Simulation summary

Q: What does DFT-HSE06 give for the point defect As_Si (next to 3 Pd, 1 Si and 5 Ti) in Ti2PdSi2 in C2/m (1 out of 12)?
A: The N(E) within ~0.4 eV of EF is 0.422 states/eV per atom.

Q: What does MS0 give for a sheet of Ta5Se2?
A: The N(E) within ~0.4 eV of EF is 0.657 states/eV per atom.

Q: What does DFT-r2SCAN give for Mg substituting for Ta in TaS2 in R-3m (1 in 8) (remark: doubtful: it includes the strain energy of another functional's geometry)?
A: The substitution energy E_sub is 0.20 eV.

Q: What does DFT-r2SCAN give for the (11-20) surface of Nb2WCN2 in P-6m2 (4.4 Å film)?
A: The N(E) within ~0.2 eV of EF is 0.666 states/eV per atom.

Task: estimate the r²SCAN+rVV10 result for Sr2CrTaO6 in I4/m (remark: not the ground state).
Answer: maximum local spin moment 2.501 μ_B

Task: estimate the DFT-HSE06 result for ZnInF6(11-20) surface in R-3 (d_slab = 5.3 Å).
Answer: calculated E_gap 0.00 eV

Task: estimate the DFT-r2SCAN result for CoCu4Al5(100) surface in C2/m (d_slab = 15.0 Å).
Answer: work function φ 4.17 eV

Q: What does SevenNet-0 (machine-learned potential) give for the point defect V_Ca^{0} (next to 1 Ca, 3 La and 12 Ni) in Ca3LaNi8 in R3m (supercell size: 36 atoms, reference: pure elements)?
A: The defect formation energy is 0.35 eV.